First-principles data

* SnPbGe₂Se₄ (space group Pm): HSE06 (remark: doubtful: it includes the strain energy of another functional's geometry) SnGeSe₂–PbGeSe₂ mixing energy (Pmn21 endmembers as reference) -22.34 meV/atom